HSE06 with r2SCAN's spin-orbit shift predicts that WSi2N4/phosphorene bilayer has a computed lower sheet's gap of 1.554 eV and a computed upper sheet's gap of 2.730 eV.

r2SCAN predicts that NbPt2 on BAs (001) has an interface energy of 1.22 J/m².

r2SCAN+rVV10 predicts that cubic BaTe (100) deposited on aragonite-type NdBO3 (101) has a work of separation of 1.12 J/m², a shortest distance across of 2.78 Å and an interface dipole of 0.58 eV.

r2SCAN with HSE06 band edges gives NbPtSi on 6H-SiC (0001) (remark: this method failed its lab check) an electron barrier of 1.31 eV and a hole barrier of 1.60 eV.

HSE06 with spin–orbit coupling predicts that the Zn0.3125Cd0.6875S0.375Se0.625–HgxCd1−xS (x = 0.375) heterointerface, coherently strained to (001)-oriented InP has an electron barrier from the first layer into the second of -0.549 eV, a hole barrier from the first layer into the second of 0.131 eV, a computed first layer's gap of 1.787 eV and a computed second layer's gap of 1.370 eV.

r2SCAN gives ScRh on 6H-SiC (0001) an interface energy of 1.61 J/m².

r2SCAN predicts that Ti3Rh5 on SiGe(110) has an interface energy of -0.05 J/m².

r2SCAN with HSE06 band edges predicts that ZrB2 on InAlAs2 (110) (remark: this method failed a lab check: a barrier's change between two contacts on one III–V crystal; this method failed a lab check: a barrier's change between two nitrides or other such compounds on Si or Ge) has an electron barrier of 0.46 eV and a hole barrier of 0.90 eV.

r2SCAN+rVV10 predicts that Fm-3m NbN(100) on F-43m HoNiSb(100) has a shortest distance across of 1.84 Å and an interface dipole of -0.44 eV.

r2SCAN gives an a-TiZnO3/4H-SiC gate stack (remark: a learned potential made the glass) an insulator density of 4.268 g/cm³ and an insulator's optical permittivity of 4.369.

a dielectric-dependent hybrid with spin–orbit coupling gives the PbTixGe1−xO3 (x = 0.75)–BaTiO3 heterointerface, coherently strained to (001)-oriented BaTiO3 (remark: this method failed a lab check: barrier for electrons) an electron barrier from the first layer into the second of -0.103 eV.

HSE06 with spin–orbit coupling predicts that AlAs0.8125P0.1875/Zn0.125Mg0.875S on ZnS0.125Se0.875(110) has a hole barrier from the first layer into the second of 2.089 eV, a computed first layer's gap of 1.968 eV and a computed second layer's gap of 4.295 eV.